Computed values

When a neutral native Ge interstitial in SnGe₅ (P2₁) (supercell size: 24 atoms) is calculated with TPSS, the calculated energy gap between occupied and unoccupied states is 0.000 eV.